Relaxed structures from a DFT study of interstitial N near the interface of amorphous Al2O3 on amorphous InGaZnO4

They can include metastable forms and reference structures, such as a clean host or a free molecule. Learned potentials proposed many of the starting structures, and made any amorphous part.

A periodic cell (Al52Ga20In20NO158Zn20, charge +2, net moment 1 μB), relaxed in r2SCAN:
271
Lattice="11 0 0 0 11 0 0 0 25.6374" pbc="T T T"
Ga 8.306 3.759 0.321
O 7.57 9.484 0.25
O 0.283 9.927 0.27
In 2.584 3.954 0.516
Zn 6.953 0.26 0.696
Zn 3.555 0.543 0.701
O 5.706 7.188 0.681
Ga 5.702 5.304 1.093
O 8.977 5.337 1.103
In 3.585 7.513 1.103
In 9.412 9.099 1.059
O 5.862 3.24 1.193
In 10.954 6.152 1.175
O 1.399 7.726 1.171
O 3.848 5.384 1.364
O 9.1 2.669 1.614
O 3.348 9.834 1.649
O 3.113 2.204 1.675
Zn 0.002 2.914 1.651
O 0.435 0.991 1.763
Zn 1.471 9.651 1.857
O 0.942 4.493 2.206
O 5.84 0.298 2.391
O 8.797 10.625 2.463
Ga 5.793 2.134 2.587
O 9.645 7.563 2.556
O 6.405 5.567 2.89
Zn 8.456 5.836 2.947
Ga 10.369 0.328 3.081
O 4.302 7.708 3.12
Ga 2.857 2.027 3.463
Zn 8.853 2.904 3.5
O 0.403 9.756 3.514
In 4.278 9.894 3.532
O 7.157 2.131 3.847
O 1.033 6.73 3.775
O 4.604 2.714 3.918
Zn 4.983 4.717 3.969
Ga 1.347 4.886 3.99
Ga 10.727 8.018 3.988
In 7.365 10.928 4.109
O 2.949 0.398 4.276
O 9.382 4.569 4.253
Zn 2.855 7.149 4.266
In 6.035 7.329 4.312
O 1.662 3.029 4.383
O 10.116 1.495 4.487
O 6.026 9.393 4.508
O 3.221 5.225 4.615
O 7.945 6.922 4.998
Zn 1.598 10.194 5.041
O 2.959 8.841 5.164
O 8.761 10.066 5.448
Ga 5.763 2.453 5.486
O 6.185 4.267 5.565
Zn 0.151 2.954 5.651
O 10.685 8.197 5.805
O 6.596 0.908 5.939
O 0.867 4.901 5.931
In 8.297 5.015 5.937
O 5.126 6.83 6.2
In 9.765 0.552 6.434
In 2.815 4.078 6.402
O 4.186 2.397 6.623
In 8.668 8.257 6.567
Zn 0.313 6.553 6.684
O 0.816 10.773 6.736
Zn 2.785 0.917 7.027
O 9.779 2.623 7.049
In 3.876 8.263 6.955
O 1.556 2.52 7.17
O 9.442 6.328 7.328
O 4.181 10.366 7.318
Zn 5.731 5.359 7.369
O 1.743 7.681 7.599
In 6.356 10.838 7.653
O 7.508 4.467 7.812
O 7.061 8.848 7.793
Ga 0.769 9.283 7.842
O 8.447 0.426 8.107
O 4.022 4.567 8.136
In 8.122 2.567 8.485
O 6.102 1.895 8.627
Ga 4.402 2.658 8.552
O 10.112 9.046 8.68
In 0.276 2.99 8.762
Zn 8.761 5.531 8.969
O 3.321 1.121 9.081
O 4.237 8.275 9.09
Ga 3.869 10.178 9.207
O 1.941 9.722 9.316
O 5.978 6.023 9.404
O 10.963 1.131 9.64
Zn 2.076 7.625 9.566
In 6.362 8.126 9.601
O 9.502 3.81 9.661
O 5.667 10.414 9.871
In 9.384 10.874 9.915
O 1.704 3.829 10.022
Zn 1.675 0.492 10.095
Ga 4.414 5.229 10.054
O 8.299 7.067 10.178
Ga 9.961 7.918 10.25
O 0.371 6.8 10.312
O 4.518 3.363 10.364
Zn 6.137 1.363 10.524
O 8.096 1.477 10.542
O 3.021 6.391 10.689
Ga 2.92 2.97 11.23
Zn 7.049 5.692 11.279
O 9.864 9.426 11.368
In 1.091 5.206 11.525
O 2.266 1.338 11.71
In 9.158 2.8 11.692
Ga 4.189 7.474 11.71
O 3.398 9.354 11.713
O 5.91 8.408 11.83
O 5.191 5.796 11.86
Zn 5.129 10.343 12.024
O 5.247 1.244 12.191
O 10.994 3.372 12.328
O 8.114 4.524 12.304
O 2.756 4.214 12.565
O 10.216 0.787 12.758
Ga 0.942 1.484 12.944
N 9.055 7.56 12.939
O 7.934 7.36 13.11
Ga 10.63 9.89 13.07
O 0.83 8.335 13.281
Ga 2.503 9.236 13.323
Zn 4.339 4.843 13.416
O 0.351 5.599 13.457
O 3.975 7.638 13.557
Ga 5.954 2.002 13.67
O 7.835 2.149 13.662
Ga 5.799 8.368 13.77
O 1.381 10.736 13.848
O 5.902 3.816 13.941
Al 7.741 4.091 14.002
O 6.028 10.14 14.037
Al 0.049 3.982 14.129
O 0.992 2.495 14.392
Al 0.595 6.993 14.432
O 9.52 9.945 14.534
O 9.392 3.779 14.826
In 9.259 1.075 14.851
O 7.455 5.597 15.021
O 3.064 9.242 15.128
O 4.139 5.674 15.336
O 5.322 1.46 15.358
O 1.978 6.713 15.44
O 10.167 7.206 15.428
Al 3.635 7.489 15.422
O 5.736 7.576 15.431
Al 1.874 10.417 15.695
Al 6.107 10.892 15.653
O 3.069 3.39 15.848
Al 5.831 5.693 15.89
Al 9.823 8.93 15.934
O 0.649 4.289 15.991
Al 2.436 5.04 16.04
Al 1.408 2.517 16.119
Al 8.643 6.463 16.077
O 7.76 0.278 16.2
O 2.22 0.977 16.308
Al 4.592 2.747 16.433
O 8.25 8.223 16.408
O 0.416 9.619 16.395
O 10.508 1.873 16.462
Al 9.773 3.549 16.683
O 5.75 4.089 16.785
O 5.508 9.725 16.827
Al 6.585 8.241 16.997
O 8.056 2.774 17.235
O 8.927 5.118 17.193
O 3.846 7.648 17.302
O 6.688 6.371 17.416
Al 7.279 4.295 17.663
O 2.686 10.134 17.696
Al 7.865 1.112 17.781
O 2.447 5.241 17.806
O 4.279 1.905 17.935
Al 4.155 9.288 17.88
O 1.521 2.588 18.052
Al 0.931 9.565 18.136
Al 2.61 1.028 18.167
Al 2.695 6.854 18.412
O 10.305 3.505 18.503
O 1.341 7.923 18.581
O 6.463 0.509 18.664
Al 10.866 1.786 18.686
Al 1.15 4.302 18.684
O 10.197 9.092 18.686
O 0.863 0.218 18.84
O 9.304 0.799 18.756
O 6.768 8.495 18.758
O 0.111 5.731 18.953
Al 7.21 6.771 19.194
Al 9.455 5.022 19.277
Al 10.676 7.43 19.345
O 7.484 4.702 19.368
O 8.94 6.805 19.374
Al 5.097 1.491 19.496
O 4.539 9.313 19.65
Al 9.456 10.314 19.714
Al 6.367 9.958 19.836
O 3.319 0.861 19.901
O 3.461 6.712 19.983
O 1.908 4.229 20.359
O 5.945 6.365 20.369
O 0.449 1.93 20.464
O 5.975 2.78 20.474
O 7.969 10.201 20.561
Al 0.969 0.207 20.749
Al 6.148 4.6 20.821
Al 4.847 7.744 20.782
O 5.542 0.331 20.902
O 2.04 9.747 20.863
O 9.78 4.68 20.994
Al 3.74 10.444 20.982
Al 2.957 5.46 21.113
O 0.096 7.465 21.065
O 10.425 10.415 21.134
Al 1.315 2.994 21.507
O 6.205 8.759 21.481
O 4.389 4.564 21.672
Al 6.593 1.637 21.844
Al 1.653 8.174 21.814
Al 0.064 5.769 21.87
O 3.612 8.262 22.028
O 1.837 6.283 22.195
Al 7.585 9.607 22.18
O 8.257 2.331 22.277
O 7.184 4.85 22.326
Al 8.856 4.177 22.426
O 2.71 2.45 22.52
O 1.007 0.487 22.559
O 0.483 3.991 22.668
O 3.862 10.921 22.792
Al 4.152 3.362 22.949
Al 10.608 10.256 22.911
O 6.976 0.095 23.038
O 9.063 9.079 23.026
O 9.79 5.927 23.14
O 5.612 2.384 23.155
Al 2.477 0.857 23.337
O 0.773 8.876 23.31
O 5.025 6.449 23.615
Al 6.578 5.767 23.728
Al 4.145 7.92 23.659
Al 9.283 7.46 23.792
Al 5.343 10.833 23.778
Al 8.709 1.72 23.897
O 10.007 0.538 24.224
O 9.327 3.534 24.222
O 7.581 7.17 24.217
O 5.361 9.126 24.279
Al 0.111 3.951 24.354
O 4.07 3.481 24.715
O 2.834 8.058 24.8
O 2.155 0.538 24.998
Al 5.723 2.647 25.044
Al 1.052 8.408 25.042
O 6.702 4.614 25.113
O 7.508 1.958 25.206
O 1.009 5.164 25.241
Al 6.56 8.225 25.226
O 5.204 0.814 25.268
O 10.277 7.673 25.257
O 0.607 2.594 25.368
Al 0.452 0.76 25.528

A periodic cell (Al52Ga20In20NO158Zn20, net moment 1 μB), relaxed in r2SCAN:
271
Lattice="11 0 0 0 11 0 0 0 25.6374" pbc="T T T"
O 7.575 9.487 0.216
O 0.285 9.925 0.239
Ga 8.298 3.769 0.316
In 2.57 3.954 0.504
Zn 6.974 0.264 0.71
Zn 3.557 0.546 0.7
O 5.7 7.187 0.654
In 9.413 9.099 1.05
Ga 5.69 5.301 1.082
O 8.964 5.349 1.089
In 3.575 7.52 1.093
O 1.39 7.728 1.142
O 5.846 3.236 1.173
In 10.949 6.152 1.181
O 3.836 5.391 1.32
O 9.089 2.678 1.6
O 3.339 9.822 1.614
O 0.41 0.98 1.741
O 3.091 2.208 1.657
Zn 10.992 2.905 1.65
Zn 1.461 9.65 1.853
O 0.941 4.485 2.179
O 5.821 0.304 2.359
O 8.776 10.636 2.424
O 9.639 7.562 2.536
Ga 5.782 2.137 2.58
O 6.389 5.557 2.865
Zn 8.439 5.84 2.952
Ga 10.352 0.317 3.076
O 4.28 7.702 3.102
Ga 2.834 2.033 3.454
Zn 8.85 2.903 3.501
O 0.386 9.748 3.5
In 4.249 9.887 3.518
O 1.031 6.726 3.719
O 7.152 2.127 3.824
O 4.585 2.706 3.903
Zn 4.978 4.717 3.978
Ga 1.327 4.883 3.982
Ga 10.719 8.001 3.982
In 7.353 10.933 4.106
O 2.899 0.381 4.208
O 9.379 4.576 4.236
Zn 2.851 7.134 4.282
In 6.021 7.331 4.304
O 1.614 3.021 4.354
O 10.096 1.496 4.465
O 6.012 9.395 4.466
O 3.199 5.206 4.588
O 7.931 6.908 4.982
O 2.936 8.844 5.146
Zn 1.572 10.196 5.061
O 8.759 10.066 5.424
Ga 5.726 2.454 5.494
O 6.172 4.263 5.545
Zn 0.138 2.968 5.663
O 10.664 8.167 5.789
O 6.55 0.897 5.914
O 0.857 4.924 5.919
In 8.3 5.002 5.944
O 5.054 6.835 6.148
In 9.753 0.562 6.426
In 2.803 4.107 6.425
O 4.155 2.398 6.615
In 8.653 8.257 6.569
Zn 0.288 6.556 6.738
O 0.794 10.765 6.758
O 9.746 2.652 7.031
In 3.846 8.289 6.956
Zn 2.746 0.938 7.073
O 1.527 2.546 7.177
O 9.408 6.324 7.349
O 4.136 10.401 7.325
Zn 5.702 5.405 7.353
O 1.718 7.691 7.632
In 6.327 10.845 7.649
O 7.463 4.462 7.802
O 7.024 8.85 7.768
Ga 0.747 9.289 7.906
O 8.423 0.444 8.085
O 4.022 4.56 8.129
In 8.099 2.58 8.493
O 6.084 1.879 8.633
Ga 4.406 2.684 8.556
O 10.082 9.023 8.712
In 0.25 3.055 8.771
Zn 8.635 5.568 8.991
O 3.305 1.165 9.109
O 4.189 8.316 9.071
Ga 3.846 10.209 9.231
O 5.957 6.109 9.287
O 1.92 9.764 9.35
Zn 2.147 7.635 9.603
In 6.324 8.163 9.608
O 10.921 1.207 9.68
O 9.461 3.848 9.662
O 5.656 10.403 9.876
In 9.369 10.884 9.882
O 1.691 3.865 10.037
Zn 1.629 0.529 10.104
Ga 4.532 5.262 10.094
O 8.291 7.09 10.248
O 4.548 3.389 10.374
O 0.43 6.868 10.41
Ga 9.971 7.937 10.374
Zn 6.131 1.318 10.541
O 8.085 1.489 10.555
O 3.114 6.383 10.705
Ga 2.925 2.982 11.197
O 9.979 9.533 11.351
In 1.178 5.262 11.58
Zn 7.245 5.935 11.596
O 2.259 1.361 11.711
In 9.197 2.821 11.657
O 3.41 9.344 11.74
Ga 4.222 7.457 11.849
O 5.32 5.83 11.884
O 5.892 8.442 11.943
O 5.237 1.22 12.22
Zn 5.078 10.321 12.155
O 0.019 3.386 12.348
O 8.165 4.487 12.386
O 2.799 4.192 12.566
O 10.192 0.828 12.844
N 9.169 7.539 12.941
Ga 0.943 1.484 12.954
Ga 10.597 9.885 13.101
O 7.951 7.304 13.256
Ga 2.457 9.098 13.303
Zn 4.351 4.875 13.399
O 0.74 8.336 13.38
O 0.462 5.572 13.549
O 3.45 7.378 13.49
Ga 5.937 2.002 13.685
O 7.804 2.138 13.749
Ga 6.47 8.412 13.763
O 1.378 10.721 13.813
O 5.886 3.817 13.973
Al 7.757 4.028 14.049
Al 0.068 3.962 14.136
O 6.238 10.178 14.059
O 1.005 2.482 14.421
Al 0.609 6.982 14.522
O 9.493 9.936 14.575
In 9.275 1.078 14.875
O 9.429 3.742 14.866
O 7.465 5.493 15.105
O 3.118 9.259 15.093
O 4.129 5.661 15.349
Al 3.645 7.484 15.326
O 5.722 7.571 15.266
O 5.318 1.437 15.378
O 1.962 6.736 15.6
O 10.208 7.181 15.565
Al 1.883 10.421 15.6
Al 6.165 10.903 15.673
O 3.07 3.381 15.87
Al 5.819 5.649 15.86
Al 9.829 8.916 15.968
Al 1.425 2.501 16.141
O 0.655 4.261 16.064
Al 2.447 5.043 16.069
Al 8.655 6.442 16.069
O 7.799 0.283 16.25
O 2.228 0.948 16.308
O 8.2 8.205 16.339
Al 4.589 2.727 16.439
O 0.45 9.623 16.364
O 10.532 1.855 16.523
Al 9.814 3.553 16.701
O 5.735 4.065 16.808
O 5.526 9.716 16.799
Al 6.538 8.202 16.949
O 8.938 5.12 17.228
O 8.073 2.779 17.254
O 3.913 7.645 17.279
O 6.644 6.371 17.39
Al 7.28 4.295 17.642
O 2.72 10.132 17.735
Al 7.88 1.125 17.808
O 2.49 5.217 17.84
O 4.281 1.881 17.941
Al 4.182 9.283 17.858
O 1.546 2.566 18.069
Al 0.967 9.562 18.092
Al 2.621 1.001 18.166
Al 2.724 6.862 18.364
O 10.325 3.5 18.52
O 1.36 7.922 18.561
O 10.198 9.086 18.619
O 6.467 0.506 18.665
Al 10.877 1.772 18.657
Al 1.156 4.295 18.668
O 6.764 8.489 18.721
O 0.863 0.198 18.833
O 9.31 0.801 18.783
O 0.118 5.732 18.931
Al 9.457 5.03 19.243
Al 7.204 6.771 19.166
O 7.469 4.714 19.35
O 8.939 6.815 19.35
Al 10.69 7.428 19.304
Al 5.098 1.482 19.497
O 4.555 9.313 19.64
Al 9.474 10.293 19.69
Al 6.378 9.946 19.813
O 3.318 0.859 19.917
O 3.461 6.722 19.962
O 1.895 4.227 20.354
O 5.946 6.369 20.354
O 0.452 1.913 20.456
O 5.98 2.777 20.463
O 7.984 10.171 20.536
Al 0.978 0.196 20.733
Al 6.15 4.602 20.799
Al 4.848 7.744 20.764
O 5.554 0.325 20.897
O 2.049 9.738 20.854
O 9.77 4.69 20.969
O 0.099 7.467 21.031
Al 3.747 10.433 20.976
Al 2.954 5.462 21.081
O 10.44 10.387 21.113
Al 1.306 2.988 21.494
O 6.21 8.753 21.468
O 4.383 4.559 21.644
Al 6.593 1.636 21.835
Al 0.058 5.772 21.838
Al 1.653 8.169 21.792
O 3.617 8.261 22.013
O 1.834 6.281 22.169
Al 7.587 9.604 22.163
O 8.258 2.33 22.262
O 7.182 4.849 22.308
Al 8.859 4.182 22.407
O 1.012 0.473 22.546
O 2.703 2.45 22.508
O 0.464 3.986 22.65
O 3.865 10.92 22.782
Al 4.148 3.364 22.932
Al 10.611 10.249 22.895
O 6.978 0.092 23.021
O 9.063 9.077 23.009
O 5.609 2.388 23.138
O 9.786 5.934 23.11
Al 2.478 0.856 23.326
O 0.77 8.863 23.289
O 5.021 6.439 23.582
Al 4.146 7.911 23.645
Al 6.575 5.762 23.712
Al 9.28 7.46 23.779
Al 5.347 10.828 23.769
Al 8.709 1.727 23.886
O 10.004 0.539 24.198
O 9.318 3.542 24.204
O 7.576 7.168 24.195
Al 0.102 3.952 24.341
O 5.362 9.119 24.258
O 4.061 3.48 24.695
O 2.831 8.049 24.775
O 2.156 0.548 24.985
Al 5.715 2.643 25.032
Al 1.048 8.4 25.026
O 6.695 4.611 25.095
O 5.2 0.814 25.249
O 7.505 1.956 25.189
O 0.994 5.169 25.221
O 10.271 7.671 25.238
Al 6.562 8.225 25.212
O 0.592 2.592 25.349
Al 0.45 0.758 25.516

A periodic cell (Al52Ga20In20NO158Zn20, charge +1), relaxed in r2SCAN:
271
Lattice="11 0 0 0 11 0 0 0 25.6374" pbc="T T T"
O 7.569 9.485 0.223
O 0.276 9.918 0.249
Ga 8.302 3.759 0.313
In 2.573 3.947 0.504
Zn 6.956 0.258 0.699
Zn 3.549 0.537 0.682
O 5.7 7.191 0.673
In 9.405 9.093 1.047
Ga 5.689 5.302 1.081
O 8.966 5.337 1.099
In 3.572 7.512 1.093
O 5.839 3.231 1.182
In 10.946 6.146 1.175
O 1.387 7.722 1.151
O 3.836 5.382 1.338
O 9.089 2.666 1.605
Zn 10.992 2.897 1.642
O 3.332 9.823 1.619
O 0.41 0.973 1.744
O 3.082 2.196 1.655
Zn 1.455 9.648 1.852
O 0.929 4.477 2.189
O 5.817 0.292 2.369
O 8.77 10.623 2.439
O 9.624 7.557 2.538
Ga 5.774 2.126 2.581
O 6.378 5.558 2.875
Zn 8.428 5.835 2.945
Ga 10.344 0.314 3.071
O 4.267 7.698 3.107
Ga 2.818 2.018 3.446
Zn 8.833 2.896 3.493
O 0.376 9.742 3.501
In 4.241 9.884 3.517
O 1.012 6.716 3.733
O 7.14 2.118 3.833
O 4.568 2.693 3.901
Zn 4.95 4.706 3.952
Ga 1.319 4.875 3.982
Ga 10.704 7.999 3.977
In 7.338 10.925 4.105
O 2.887 0.372 4.213
O 9.345 4.565 4.247
Zn 2.833 7.128 4.272
In 5.997 7.325 4.306
O 1.617 3.012 4.369
O 10.091 1.485 4.469
O 5.995 9.389 4.479
O 3.183 5.199 4.591
O 7.902 6.91 4.988
O 2.917 8.835 5.143
Zn 1.559 10.189 5.054
O 8.74 10.062 5.432
Ga 5.693 2.442 5.494
O 6.13 4.256 5.54
Zn 0.112 2.961 5.652
O 10.636 8.156 5.783
O 6.524 0.891 5.916
O 0.838 4.906 5.92
In 8.244 5 5.93
O 5.03 6.83 6.152
In 9.739 0.553 6.424
In 2.78 4.066 6.405
O 4.133 2.369 6.625
In 8.637 8.25 6.572
Zn 0.264 6.543 6.717
O 0.771 10.744 6.75
O 9.722 2.63 7.023
In 3.81 8.275 6.952
Zn 2.722 0.916 7.086
O 1.498 2.52 7.173
O 9.38 6.302 7.328
O 4.104 10.379 7.33
Zn 5.644 5.38 7.353
O 1.69 7.681 7.619
In 6.285 10.822 7.636
O 7.421 4.44 7.783
O 6.999 8.831 7.754
Ga 0.721 9.275 7.905
O 8.377 0.432 8.059
O 3.968 4.533 8.117
In 8.063 2.561 8.473
Ga 4.365 2.666 8.577
O 6.052 1.868 8.651
O 10.048 9.005 8.682
In 0.225 3.03 8.765
Zn 8.602 5.532 8.957
O 3.282 1.125 9.111
O 4.153 8.298 9.061
O 5.879 6.081 9.279
Ga 3.823 10.186 9.251
O 1.885 9.738 9.359
O 10.905 1.139 9.573
O 9.428 3.827 9.624
Zn 2.108 7.623 9.6
In 6.271 8.131 9.579
O 5.667 10.359 9.841
In 9.33 10.869 9.834
O 1.631 3.874 10.034
Zn 1.597 0.509 10.113
Ga 4.456 5.249 10.106
O 8.206 7.051 10.166
Ga 9.884 7.868 10.349
O 4.462 3.381 10.381
O 0.379 6.861 10.366
Zn 6.133 1.268 10.535
O 8.093 1.485 10.543
O 3.063 6.39 10.717
Ga 2.835 2.998 11.222
O 9.69 9.468 11.298
In 9.157 2.86 11.645
In 1.104 5.278 11.588
Zn 7.175 5.939 11.562
O 2.203 1.362 11.694
O 3.446 9.342 11.742
O 5.264 5.81 11.883
Ga 4.193 7.446 11.878
O 5.908 8.398 11.985
O 5.286 1.199 12.223
Zn 5.09 10.304 12.223
O 10.927 3.494 12.334
O 8.143 4.541 12.353
O 2.749 4.211 12.582
N 9.236 7.803 12.742
O 10.322 0.584 12.898
O 8.074 7.47 13.015
Ga 1.063 1.236 13.104
Ga 10.275 9.634 13.14
Zn 4.337 4.826 13.413
O 0.745 8.438 13.418
Ga 2.505 9.155 13.358
O 3.394 7.383 13.5
O 0.446 5.64 13.571
Ga 6.014 1.996 13.672
O 7.896 2.151 13.676
Ga 6.502 8.424 13.805
O 5.933 3.813 13.955
Al 7.788 4.077 14.026
O 1.786 10.788 13.967
Al 0.059 3.987 14.11
O 6.274 10.196 14.06
O 0.939 2.463 14.393
Al 0.662 7.044 14.55
O 9.491 9.951 14.776
In 9.336 1.073 14.888
O 9.423 3.785 14.877
O 7.503 5.607 15.012
O 3.271 9.219 15.158
O 4.163 5.665 15.329
Al 3.683 7.471 15.341
O 5.751 7.577 15.277
O 5.339 1.448 15.35
O 1.994 6.752 15.637
O 10.241 7.235 15.569
Al 2.092 10.415 15.72
Al 6.186 10.92 15.682
O 3.087 3.399 15.828
Al 5.86 5.672 15.834
O 0.679 4.272 16.034
Al 1.432 2.52 16.118
Al 2.459 5.051 16.07
Al 8.702 6.47 16.055
O 7.795 0.362 16.247
Al 9.901 8.943 16.175
O 2.285 1.008 16.352
Al 4.612 2.747 16.407
O 8.23 8.194 16.399
O 0.586 9.616 16.364
O 10.553 1.881 16.539
Al 9.817 3.574 16.707
O 5.785 4.074 16.744
O 5.579 9.721 16.813
Al 6.566 8.194 16.974
O 8.943 5.145 17.212
O 8.094 2.815 17.291
O 3.96 7.633 17.312
O 6.648 6.356 17.396
Al 7.285 4.33 17.651
O 2.786 10.161 17.7
Al 7.891 1.158 17.816
O 2.51 5.222 17.843
O 4.328 1.945 17.939
Al 4.232 9.278 17.862
O 1.562 2.599 18.076
Al 1.043 9.584 18.085
Al 2.665 1.07 18.172
Al 2.75 6.865 18.375
O 10.341 3.523 18.521
O 10.188 9.09 18.477
Al 10.896 1.787 18.64
O 1.396 7.952 18.595
O 6.487 0.518 18.674
Al 1.171 4.311 18.672
O 6.761 8.48 18.745
O 0.898 0.204 18.826
O 9.333 0.801 18.765
O 0.132 5.754 18.899
Al 9.474 5.05 19.24
Al 7.218 6.767 19.184
Al 10.711 7.438 19.284
O 7.484 4.745 19.36
O 8.959 6.84 19.352
Al 5.133 1.511 19.492
Al 9.486 10.279 19.642
O 4.567 9.332 19.65
Al 6.391 9.957 19.82
O 3.358 0.892 19.901
O 3.474 6.725 19.977
O 0.458 1.913 20.447
O 1.889 4.246 20.366
O 5.959 6.382 20.382
O 6.003 2.799 20.471
O 8.01 10.16 20.522
Al 0.983 0.197 20.719
Al 6.159 4.617 20.817
Al 4.856 7.757 20.773
O 5.578 0.346 20.903
O 2.083 9.762 20.855
O 9.785 4.71 20.963
O 0.119 7.482 21.012
Al 3.772 10.471 20.965
Al 2.959 5.47 21.098
O 10.466 10.337 21.065
Al 1.299 2.994 21.491
O 6.212 8.777 21.481
O 4.388 4.564 21.66
Al 6.608 1.655 21.838
Al 0.066 5.788 21.835
Al 1.674 8.178 21.787
O 3.619 8.248 22.026
O 1.832 6.286 22.182
Al 7.602 9.615 22.156
O 8.273 2.339 22.264
O 7.197 4.852 22.323
Al 8.881 4.192 22.408
O 0.996 0.471 22.533
O 2.695 2.449 22.51
O 0.448 3.978 22.653
O 3.872 10.931 22.775
Al 4.145 3.357 22.934
Al 10.614 10.237 22.87
O 6.999 0.101 23.027
O 9.073 9.077 23.002
O 5.614 2.389 23.144
O 9.793 5.941 23.108
Al 2.467 0.847 23.314
O 0.777 8.864 23.286
O 5.029 6.442 23.618
Al 6.583 5.761 23.724
Al 4.146 7.911 23.655
Al 9.281 7.462 23.778
Al 5.355 10.832 23.76
Al 8.707 1.719 23.885
O 10.005 0.532 24.194
O 9.319 3.543 24.218
O 7.582 7.169 24.207
Al 0.105 3.942 24.345
O 5.358 9.126 24.266
O 4.061 3.474 24.7
O 2.83 8.049 24.786
O 2.146 0.529 24.974
Al 5.715 2.642 25.036
Al 1.047 8.399 25.025
O 6.696 4.611 25.111
O 7.505 1.957 25.194
O 0.998 5.158 25.228
O 10.272 7.667 25.24
Al 6.555 8.223 25.214
O 5.202 0.81 25.251
O 0.596 2.582 25.353
Al 0.443 0.748 25.508
